Computed values

| formula | symmetry | method | calculated Eg^dir [eV] |
|---|---|---|---|
| Li2Ba2PAs | P-6m2 | CAM-B3LYP | 4.222 |